Simulation summary

tetragonal zircon BiVO4 (I41/amd) by r2SCAN+rVV10 => mean electron effective mass 1.39 electron masses
La4Ga2O9 cuspidine by HSE06 with spin-orbit coupling where it matters, over all directions => mean electron effective mass 0.53 electron masses